compound  symmetry  functional  result
Mo5V3  Im-3m, cubic  r2SCAN meta-GGA  V/N 14.6 Å³ per atom
C7H11NO5  P-1, triclinic  r²SCAN+rVV10  45 component of the elastic stiffness tensor in Voigt notation 1.6 GPa; 46 component of the elastic stiffness tensor in Voigt notation -0.2 GPa; 56 component of the elastic stiffness tensor in Voigt notation 0.1 GPa